First-principles data

[PBE] In3AlO6 [No. 146]: shear modulus (Hill average) = 72.31 GPa, Young's modulus (Hill average) = 189.0 GPa, elastic constant C11 = 295.8 GPa, elastic constant C12 = 140.3 GPa, elastic constant C13 = 97.89 GPa
[PET-OMAD-S (machine-learned potential)] VNb5N6 [No. 187], -1% biaxial strain in the (11-20) plane: energy relative to the unstrained cell = 3.661 meV/atom, mean in-plane stress, positive in tension = -5.800 GPa